Hf4TiC5 (space group I4/m) | r2SCAN | mass density: 11.31 g/cc | energy above the lowest-energy combination of other phases: 34 meV atom⁻¹ | crystal binding energy relative to isolated atoms: 7.85 eV atom⁻¹ | density of states at the Fermi energy: 0.12 per eV per atom
orthorhombic MnCoYF7 (space group Pna2_1) | r2SCAN+U | mass density: 4.45 g/cc | energy above the lowest-energy combination of other phases: 28 meV atom⁻¹
tetragonal RuGaO4 (space group I4_1md) | HSE06 | calculated minimum direct energy gap: 1.48 eV
orthorhombic AlBeBO4 (space group Pnma) | r2SCAN | elastic shear modulus: 167 GPa | Young's modulus (Y): 409 GPa
hexagonal Y3S5 (space group P6_3/mmc) | r2SCAN+rVV10 (remark: the magnetic order is undecided) | net spin moment: 0.10 μB per atom
orthorhombic PdSi6 (space group Cmcm) | r2SCAN | mass density: 3.17 g/cc | energy above the lowest-energy combination of other phases: 205 meV atom⁻¹ | crystal binding energy relative to isolated atoms: 4.53 eV atom⁻¹ | density of states at the Fermi energy: 0.05 per eV per atom
Mg5Be7As8 (space group P-42m) | r2SCAN+rVV10 | bulk modulus B: 67 GPa
monoclinic Lu3O4 (space group C2/m) | r2SCAN | formation enthalpy: -3.61 eV atom⁻¹
Mo5S12 (space group P622) | HSE06 | calculated E_g: 0.92 eV
monoclinic NiCu2Cl6 (space group C2/m) | r2SCAN+U | bulk modulus B: 16 GPa
trigonal Y3GdCOCl4 (space group P3m1) | r2SCAN | largest atomic magnetic moment: 6.90 Bohr magnetons | magnetisation μ_0M: 0.00 T | magnetic energy difference ΔE = E_other − E_FM (lowest-energy other order): -23 meV per magnetic atom
rhombohedral Cu3Si3B2 (space group R-3) | r2SCAN | calculated E_g: 0.00 eV
trigonal NbF (space group P3_1) | r2SCAN | mass density: 5.97 g/cc | energy above the lowest-energy combination of other phases: 170 meV atom⁻¹ | crystal binding energy relative to isolated atoms: 5.60 eV atom⁻¹ | density of states at the Fermi energy: 0.27 per eV per atom
MgNi3Pd4 (space group P4/mmm), double counting: fixed, bands: pbesol, kelvin: 600 | PBEsol+DMFT at 600 K with a fixed double counting, paramagnetic | band gap of the paramagnetic state from DMFT: 0.0 eV | DMFT mass enhancement 1/Z: 2.09 | γ per formula unit (DMFT): 73.8 mJ/(mol K²) | largest long-time local moment (z component, paramagnetic DMFT): 0.46 Bohr magnetons | maximum instantaneous local moment along a single axis (DMFT): 1.07 Bohr magnetons
Zr3Cu5 (space group Cmce) | the learned potential PET-MAD, at its own relaxed structure and not DFT's | volume after relaxation with a machine learning potential: 16.04 A^3/atom | MLIP formation energy (MLIP-relaxed structures): -0.078 eV atom⁻¹ | machine-learned force field energy above the hull of competing phases at MLFF-optimised geometries: 107 meV atom⁻¹
orthorhombic VFeO3 (space group Pna2_1) | r2SCAN+U | bulk modulus B: 187 GPa
cubic VNb6Ge (space group Pm-3), (221) face | r2SCAN | work function: 3.80 eV
triclinic NbSeO4 (space group P-1) | r2SCAN+rVV10 | net spin moment: 0.00 μB per atom
tetragonal Cu2GeO4 (space group I4_1/a) | r2SCAN+U+rVV10 | formation enthalpy: -1.15 eV atom⁻¹
rhombohedral Be4ScC2N (space group R3m) | r2SCANh | net spin moment: 0.00 μB per atom
LiHoGe (space group P-62m), (11-21) surface, another cut | r2SCAN | surface energy: 1.27 J/m^2
Ba2RuTaO6 (space group Fm-3m), double counting: following, bands: pbesol, kelvin: 600 | PBEsol+DMFT at 600 K, paramagnetic | paramagnetic DFT+DMFT gap: 0.4 eV | largest long-time local moment (z component, paramagnetic DMFT): 0.88 Bohr magnetons | maximum instantaneous local moment along a single axis (DMFT): 1.38 Bohr magnetons
tetragonal GaV2Nb (space group P4_2/mmc), (101) face | r2SCAN | surface energy: 2.27 J/m^2
Th2TeS (space group P63/mmc), compare: mixture | PBEsol | V_PBEsol: 26.53 A^3/atom | PBEsol formation enthalpy ΔH_f at 0 K: -1.511 eV atom⁻¹